Q: What does DFT (r2SCAN) give for hexagonal GaHf3N2 [P63/mmc]?
A: The mean phonon frequency (Ga) is 142 cm-1, the mean phonon frequency (Hf) is 141 cm-1 and the mean phonon frequency (N) is 503 cm-1.

Q: What does DFT (r2SCAN) give for monoclinic Li2SO4·H2O [P21]?
A: The mean phonon frequency (Li) is 418 cm-1, the mean phonon frequency (H) is 1687 cm-1, the mean phonon frequency (S) is 687 cm-1 and the mean phonon frequency (O) is 482 cm-1.